Simulation summary

rev-vdW-DF2 predicts that the iridium (100) surface with adsorbed SiF (slab cell with a surface area of 1.19 nm²) has a work function at a coverage of 11.8 per nm² of 6.30 eV and a Bader net charge per adsorbed species (mean) at 11.8/nm² of 1.23 e.
LAK on r2SCAN geometries predicts that an In atom (bonded to 6 O; 3.94 Å from the defect) at interstitial H (charge -1; as a hydroxyl; nearest metals In at 2.3 Å, In at 2.4 Å, In at 2.7 Å, In at 2.9 Å and In at 2.9 Å) in amorphous In-Ga oxide (In:Ga = 3:1) (remark: such values missed their lab check, which had only other elements; a learned potential made the glass; metals trap two of the electrons, and in HSE06 such forms are almost never as stable as charge +1) has a ¹¹⁵In NMR quadrupolar coupling parameter C_Q of -295 MHz.
LAK on r2SCAN geometries predicts that the O atom (of those within 4 Å) whose 1s level changes most at an O vacancy (charge +2) in amorphous 2:3:1 indium-gallium-zinc oxide (remark: such values missed their lab check; a learned potential made the glass; some sites include a lasting rearrangement of the glass) has a mean absolute ¹⁷O NQCC (C_Q) for the 7 sites with a first coordination shell of 1 In and 2 Ga of 4.59 MHz and an average absolute quadrupolar coupling constant C_Q of O-17, 4 sites bonded to 1 In, 2 Ga and 1 Zn of 2.48 MHz.
r²SCAN gives a carbon-on-aluminum substitution adjacent to a lanthanum-on-aluminum substitution in α-Al2O3 (charge -2, C1 symmetry, local vibrational mode: the highest of 2) (remark: its lab check passed, but had no case like this) a harmonic vibrational frequency shift on substituting ¹³C for the defect's ¹²C of -21.3 cm^-1 and a Δω_harm (¹⁶O → ¹⁸O at an O site 1.41 Å from the defect C) of -18.6 cm^-1.
rev-vdW-DF2 predicts that splitting of chemisorbed CH2CHCCH into adsorbed CHCHCCH and a hydrogen adatom on Al-terminated NiAl(100) has a length of the breaking C-H bond in the transition state of 1.80 angstrom, a ν‡ (magnitude of the imaginary frequency, fixed slab) of 877 cm^-1, a net atomic Bader charges summed over the adsorbate in the transition state of -3.50 e and a zero-point energy contribution to the forward activation barrier of -0.20 eV.
r2SCAN+rVV10 predicts that the band of the bend of OH bonded to Si (mixed with the Si-O stretch of OH bonded to Si; motion of the slab's own bonds; one mode per cell) at the reacting site before the step O-H* + SiMe3(NMe2) → O-SiMe3* + HNMe2 on Si0.5Ge0.5(100) dimer row with OH on Si and H on Ge in every dimer, alternating side to side (1.2 nm² per periodic cell) (remark: not checked against measurements; one random arrangement of the alloy) has an IR intensity per cell with the field normal to the surface of 7.8 km/mol.
r2SCAN+rVV10 on rescaled PBEsol geometries gives the close-packed A-step edge (square microfacet) on the (111) face of cubic Ni (Fm-3m, cubic) (no reconstruction, monolayer-high, from the (557) vicinal surface with 12.0 Å wide terraces) (remark: such dipoles came out smaller than the few measured ones) a dipole moment per step-edge period μ_step (positive for a work function decrease) of 0.135 D.
r2SCAN+rVV10 gives single N2 molecule + free-standing monolayer 1H-MoS2 with two V_S, one per face, at minimum separation (at the penetration transition state) (remark: the gas bonds to the opening on its way, and may stay there; the molecule can also react with the sheet) a pore widening, taken as the average in-plane shift of the nearest atoms away from the guest of 0.03 angstrom, a maximum displacement magnitude u_max among sheet atoms of 0.24 angstrom, a distortion energy of the sheet of 0.34 eV and a net magnetic moment of 0.00 μ_B.
r²SCAN predicts that a silicon-on-hafnium substitution adjacent to a tungsten-on-hafnium substitution in baddeleyite-type HfO2 (charge +1, C1 symmetry, atom: the defect's Si, with 4 O as neighbours) has a highest single-atom vibrational wavenumber with all other atoms frozen of 633 cm^-1, an Einstein wavenumber along the intermediate principal axis (all other atoms fixed) of 606 cm^-1 and an Einstein wavenumber along the softest principal axis (all other atoms fixed) of 514 cm^-1.
r2SCAN with HSE06 band edges predicts that a palladium-on-indium substitution in cubic ordered In0.25Al0.75P (P-43m, cubic) (alloy with ordered site occupancies) (remark: a charge may not be stable) has a maximum stable charge state, q_max of 2 e.
rev-vdW-DF2//r2SCAN+rVV10 predicts that the removal of one surface atom as ZrCl(g) on initially bare ZrN(100), after adsorbing 2.4 Cl per nm² (0.84 nm² cell) (remark: not checked against measurements; an upper bound) has a lowest removal energy found among the sites, with any ligands supplied by the surface of 8.80 eV.
PBEsol predicts that an ordered alloy with Se on 1 of 16 Si sites in Si (Fd-3m) (neutral Si15Se cell of symmetry R3m) (remark: a metastable form, as the cell has a lower one with no load) has an average lattice constant a (per host unit cell) of 5.445 angstrom, an average cell angle ⟨α⟩ in the parent-cell basis of 89.41 deg, a mean host-cell angle β of 89.41 deg and a γ, host cell mean of 89.41 deg.
BEEF-vdW on rescaled rev-vdW-DF2 geometries gives atomic phosphorus incorporated interstitially just below the Al-terminated (110) facet of Al3Ti (P: 1.4 at./nm², strongest-binding site ≤ 2.15 Å deep) (remark: the same calculation in rev-vdW-DF2 missed its lab check on pure metals; a host atom moved far off its site; metastable, as a structure with a displaced host atom lies over 1 eV lower) a phosphorus absorption energy (gas reference: PH3 minus 3/2 H2, negative for exothermic uptake) of 0.88 eV and an E_rel with respect to P_ads of 1.83 eV.
ωB97X-D3(BJ) (ωB97X-V for some structures) predicts that the gas-phase addition WOF4 + HF → W(OH)F5 has a ΔS‡(298 K, 1 bar) relative to separated reactants on the singlet surface of -140.1 J/(mol K) and a ZPE contribution to ΔH‡ relative to the separated reactants on the singlet surface of 0.2 kJ mol⁻¹.
r²SCAN gives a Ga atom (bonded to 5 O; 3.75 Å from the defect) at an O vacancy holding one H (charge -1; as H on metal; the missing O was bonded to 3 Ga; nearest metals Ga at 2.0 Å, Ga at 2.0 Å, Ga at 2.6 Å, Ga at 2.7 Å and Ga at 3.0 Å) in amorphous form of Ga2O3 (remark: such values missed their lab check; a learned potential made the glass; metals trap two of the electrons) a C_Q (e²qQ/h) of ⁷¹Ga of 20.3 MHz and a quadrupole asymmetry parameter η of 0.85.
TASK on r2SCAN geometries gives P-4m2 InAlP2 doped with 1.4×10²¹ cm⁻³ Zn (12.5% of the In sites) (ordered alloy, periodic dopants in charge state q = 0, undoped lattice parameters from r2SCAN, w/o SOC) (remark: the same calculation in HSE06 missed its lab check; the band edge that is followed isn't the host's outermost in this method) a calculated band-gap change ΔEg for jellium hole doping of the pure host to the same carrier concentration of 0.064 eV.